| Compound | Method | Ir-C distance in the transition state (breaking bond) [Å] | Magnitude of the transition state's imaginary frequency (rigid slab) [cm-1] | Net Bader charge on the adsorbate in the transition state [e] | Zero-point correction to the forward barrier [eV] |
|---|---|---|---|---|---|
| dissociation of adsorbed Ir(CO) into Ir* and CO* on Ir(100) | rev-vdW-DF2 | 2.40 | 125 | -0.20 | -0.02 |